DFT results

We ran r2SCAN meta-GGA on the (112) surface of TaMo7 [Immm] and found that its E_surf is 3.25 J/m². We ran r2SCAN meta-GGA on the (112̄0) facet of chlormanganokalite (MnK₄Cl₆) and found that its E_surf is 0.19 J/m². We ran r2SCAN meta-GGA on the (102) facet of GaSc₃S [Pnma, orthorhombic] and found that its E_surf is 1.20 J/m². We ran r2SCAN+D4 on the (0001) facet of GeAs₄Te₇ [P3̄m1, trigonal] and found that its E_surf is 0.14 J/m². When the (11-2) surface of YMoB3 [P21/m] is calculated with r2SCAN meta-GGA, the E_surf is 2.20 J/m². When the (201) facet of Co₇Fe₃ [C2/m, monoclinic] is calculated with r2SCAN meta-GGA, the E_surf is 2.70 J/m². When the (201) facet of IrScGe [Pnma, orthorhombic] is calculated with r2SCAN meta-GGA, the E_surf is 1.76 J/m². We ran r2SCAN meta-GGA on the (310) facet of spinel Si₃N₄ and found that its E_surf is 3.06 J/m². As measured, Si3N4 (phase not stated) has a mean surface energy of 1.8 J/m² (powder, clean, not oxidised). When the (112̄0) facet of Bi₂MnSc₆ [P6̄2m, hexagonal] is calculated with r2SCAN meta-GGA, the E_surf is 1.03 J/m². When the (101̄2) facet of Sc₃SeS₂ [P6₃/mmc, hexagonal] is calculated with r2SCAN meta-GGA, the E_surf is 0.91 J/m². We ran r2SCAN meta-GGA on the (331) facet of Ni₆MnGe [Fm3̄m, cubic] and found that its E_surf is 2.19 J/m². When the (011̄5) facet of InF₃ [R3̄c, rhombohedral] is calculated with r2SCAN+rVV10 (remark: may be polar), the E_surf is 1.16 J/m². We ran r2SCAN meta-GGA on the (101) facet of Ir₃Si [I4/mcm, tetragonal] and found that its E_surf is 2.46 J/m². We ran r2SCAN meta-GGA on the (123) facet of SnHgAg₂Te₄ [I4̄, tetragonal] and found that its E_surf is 0.30 J/m². When the (221) facet of CoMn₃Si [P2₁3, cubic] is calculated with r2SCAN meta-GGA, the E_surf is 1.92 J/m². We ran r2SCAN meta-GGA on the (011) facet of Ag₃Mo₃O₁₃As [P1̄, triclinic] and found that its E_surf is 0.38 J/m². When the (101) facet of TiZrC [Imma, orthorhombic] is calculated with GGA-PBEsol, the E_surf is 2.46 J/m². When the (111) facet of SnK₂Se₃ [P1̄, triclinic] is calculated with r2SCAN+rVV10, the E_surf is 0.25 J/m². When the (21̄1̄2) facet of Mg₂BaCl₆ [P3̄1m, trigonal] is calculated with r2SCAN meta-GGA, the E_surf is 0.28 J/m². When the (130) facet of Mo₃Ag₂Te₃O₁₆ [C2, monoclinic] is calculated with r2SCAN meta-GGA (remark: may be polar), the E_surf is 0.35 J/m². When the (100) facet of ZnNa₂Si₂O₆ [C2/c, monoclinic] is calculated with r2SCAN meta-GGA, the E_surf is 0.92 J/m². When the (131) surface of NaHgIn4 [Cmmm] is calculated with r2SCAN meta-GGA, the E_surf is 0.35 J/m². When the (100) facet of CaAs₂ [I4₁22, tetragonal] is calculated with r2SCAN meta-GGA, the E_surf is 0.32 J/m². When the (211) facet of Pd₂BaLi₄ [P4₂/mnm, tetragonal] is calculated with r2SCAN meta-GGA, the E_surf is 0.61 J/m².